Computed values

Within r2SCAN meta-GGA, hexagonal HfPd2Zn3 in P6/mmm, hexagonal is found to have a theoretical bandgap energy of 0.00 eV. CaY2ScS4 in P2/m was studied in r2SCAN meta-GGA, where its theoretical bandgap energy equals 0.00 eV.